Q: What does r²SCAN with HSE06 band edges give for the Ti₂Pd–β-Ga₂O₃(001) interface (remark: this method failed its lab check)?
A: The n-type barrier height is -0.21 eV and the p-type barrier height is 4.40 eV.

Q: What does r²SCAN+rVV10 with HSE06 band edges give for Fm-3m Pt(100) on P21/c HfO2(10-1) (remark: this method failed a lab check: a barrier's change between two metals on one substrate)?
A: The n-type barrier height is 3.04 eV and the p-type barrier height is 2.62 eV.
Experiment gives Pt on HfO2 a Schottky barrier for electrons of 3.3 eV (film, from band gap minus valence band offset, XPS) and a Schottky barrier for holes of 2.8 eV (film, valence band top relative to Pt Fermi level, XPS).

Task: estimate the r²SCAN+rVV10 result for cubic Ge(111) with an InSe(0001) [P6̄m2] overlayer.
Answer: shortest distance across the interface 3.42 Å

Q: What does r²SCAN+rVV10 give for fcc Ni(110) with a cubic BN(110) overlayer (remark: this method missed its lab check)?
A: The out-of-plane static dielectric constant of the film is 7.13.

Q: What does r²SCAN+rVV10 with HSE06 band edges give for cubic AlAs(110)/tetragonal Zn₃P₂(100)?
A: The VBO (AlAs relative to Zn₃P₂) is -0.53 eV and the CBO (AlAs relative to Zn₃P₂) is 0.28 eV.

Task: estimate the r²SCAN+rVV10 result for Fm-3m ScB12(110) on P-6m2 ZrTe(10-11).
Answer: shortest distance across the interface 2.29 Å and Φ(ScB₁₂) − Φ(ZrTe) 1.33 eV

Q: What does r²SCAN+rVV10 give for fcc Rh(100) with a triclinic HfZrO₄(001) overlayer (remark: this method missed its lab check)?
A: The out-of-plane static dielectric constant of the film is 15.4.

Q: What does HSE06 + SOC give for the AlAs₁₋ₓPₓ (x = 0.0625)/Ge interface, strained to Ge (110)?
A: The VBO (AlAs₀.₉₃₇₅P₀.₀₆₂₅ relative to Ge) is -1.293 eV, the calculated energy gap of AlAs₀.₉₃₇₅P₀.₀₆₂₅ is 1.984 eV and the calculated energy gap of Ge is 0.716 eV.

Task: estimate the r2SCAN meta-GGA result for C54-TiSi₂(111)/Si(001) interface with interstitial Cl (sheet concentration of 1.12×10¹⁴ atoms/cm²) (remark: another sort of site lies lower; a lone dopant may differ; an idealized interface; this method failed its lab check).
Answer: relative energy of an interstitial in bulk silicon (main interface site as zero) 2.83 eV, interfacial interstitial energy relative to the main interface site 0.00 eV, energy change on moving the impurity from the main interface site to a substitutional Si site in the second atomic plane of C54-TiSi₂ -0.27 eV, relative energy of the interstitial in the interior of C54-TiSi₂ (main interface site = 0) 4.91 eV and energy required to move the impurity from the main interface site to a substitutional Si site in bulk C54-TiSi₂ 1.60 eV

Q: What does r²SCAN+rVV10 give for C15 MgCu₂(100) with a cubic Laves phase PrPt₂(100) overlayer?
A: The interface separation energy is 2.80 J m⁻², the shortest distance across the interface is 2.49 Å and the Φ(PrPt₂) − Φ(MgCu₂) is 0.56 eV.

Q: What does HSE06 + SOC give for In0.125Ga0.875As/Ge on Ge(110) (remark: this method failed a lab check: barrier for electrons)?
A: The CBO (Ge relative to In₀.₁₂₅Ga₀.₈₇₅As) is 0.104 eV.

Q: What does r²SCAN with HSE06 band edges give for the TaPd₂–3C-SiC(001) interface (remark: this method failed its lab check)?
A: The n-type barrier height is 0.71 eV and the p-type barrier height is 1.52 eV.